DFT-r2SCAN gives La3Co4Ge2Si2 (Immm) a density of 6.80 g/cc, an energy above the convex hull of competing phases of 84 meV per atom, a cohesive energy of the solid of 4.90 eV atom⁻¹ and a DOS(E$_F$) of 0.58 per eV per atom.
r2SCAN+rVV10 gives CdP2H6I2 (Imma) a density of 3.34 g/cc, an energy above the convex hull of competing phases of -19 meV per atom and a cohesive energy of the solid of 2.54 eV atom⁻¹.
DFT-r2SCAN gives Ca$_4$Cu$_2$Si$_3$Zn (P2$_1$/m, no. 11) a density of 3.28 g/cc, an energy above the convex hull of competing phases of 16 meV per atom, a cohesive energy of the solid of 3.60 eV atom⁻¹ and a DOS(E$_F$) of 0.19 per eV per atom.
DFT-r2SCAN gives Pd$_3$Tl (Pm$\bar{3}$m, no. 221) a density of 13.12 g/cc, a cohesive energy of the solid of 3.81 eV atom⁻¹ and a DOS(E$_F$) of 0.857 per eV per atom.